Calculated properties

Within DFT (r2SCAN), Ca₇Ge₃N₂ in Cmmm, orthorhombic is found to have a volume of 22.2 Å³/atom.

GaFe₈ in I4/mmm, tetragonal was studied in DFT (r2SCAN), where its net moment equals 2.32 μB/atom.

Within DFT (r2SCAN), InAl2As3 in Cc is found to have a net moment of 0.00 μB/atom.

Within the RPA on formation and cohesion (on r2SCAN's orbitals), calcite-type FeBO₃ is found to have a cohesive energy by the RPA of 5.58 eV per atom and a formation energy by the RPA of -2.15 eV per atom.